Simulation summary

Compound & Space group & Case & Functional & Result \\
\hline
cesium gold titanium nitride (Cs₂AuTi₉N₁₂) & No. 2 & - & r²SCAN & formation energy -1.49 eV/atom \\
barium chromium nitride (Ba₃CrN₃) & No. 176 & - & r²SCAN & formation energy -0.94 eV/atom \\
manganese cobalt boride (MnCo₁₀B₃) & No. 225 & (1 1 1) facet & r²SCAN & adsorption energy of H2O by r2SCAN -0.55 eV \\
HgCd₃Zn₂Te₂Se₄ & No. 115 & - & r2SCAN+rVV10 & density 6.06 g/cm³; energy above competing phases 35 meV/atom; cohesive energy 2.57 eV/atom \\